Computed values

When hydroxylated monoclinic ZrO2(-111), with 4.5 bridging OH per nm², after adsorbing 1.5 HF per nm² (1.33 nm² cell) is calculated with r2SCAN+rVV10 (remark: a rebuilt layer, which a real surface needn't reach; from a provisional projection), the mean ICOHP of the intact O–Zr back bonds before modification, for surface O bonded to 1 H of the added atoms is -2.55 eV and the average O-Zr back-bond ICOHP after surface modification (unbroken bonds, surface O with 1 added H) is -2.82 eV.